Computed values

| formula | symmetry | case | theory | result |
|---|---|---|---|---|
| Sr5Bi2SnO12 | P21/c | - | HSE06 | calculated E_gap 2.40 eV |
| Fe4NiSn4 | C2/m | - | r2SCAN | atomic volume 17.9 Å³/atom |
| IrCu2Zn(10-17) | R3m | - | r2SCAN | surface energy per unit area 1.66 J/m^2 |
| Be2BPN4 | Pc | - | r2SCAN | modulus of elasticity in shear 238 GPa; modulus of elasticity 552 GPa |
| K2V3O8 | P4bm | - | r²SCAN+U | enthalpy of formation -2.44 eV per atom |
| TiSi(P2O7)2 | P-3 | - | r²SCAN+rVV10 | calculated E_gap 3.69 eV |
| GaSiCN | Pmc21 | - | r2SCAN | atomic volume 10.7 Å³/atom |
| TlRh15(BO3)16 | R-3 | - | B3LYP | calculated energy gap including spin-orbit interaction 3.24 eV; density ρ 5.96 g/cm^3; decomposition energy (negative if stable) 15 meV atom⁻¹ |
| KV2O5 | P21/m | - | PBEsol | enthalpy of formation -2.41 eV per atom |
| In14AlSb3As12 | I-4 | - | HSE06 | atomic volume 29.2 Å³/atom |
| Na2Th3Ge3(10-12) | P63/mcm | - | r²SCAN+rVV10 | surface energy per unit area 1.12 J/m^2 |
| LaZn3P3 | P63/mmc | - | r²SCAN+rVV10 | net magnetic moment μ 0.00 Bohr magnetons per atom |
| Ti5HgB8 | P-6m2 | - | r2SCAN | average surface energy of the equilibrium crystal shape 2.54 J/m^2; area fraction of the dominant facet family in the Wulff shape 41 %; flatness of the equilibrium crystal shape 1.75; elongation of the crystal's equilibrium form 1; particle sphericity from the Wulff construction 0.88; E_f of a 5 nm nanoparticle -0.752 eV per atom |
| CaMgTe2(102) | I-42d | - | r²SCAN+rVV10 | surface energy per unit area 0.30 J/m^2 |
| Zn2AlVN4 | Pc | Li on the Zn site | the study of a defect (r²SCAN, against HSE06's band edges, with one trapped carrier's self-interaction removed) | defect formation energy (DFE) with EF at the center of the band gap, under defect-favoring growth conditions 0.91 eV |
| W2Si(210) | P42/mnm | - | r2SCAN | surface energy per unit area 2.32 J/m^2 |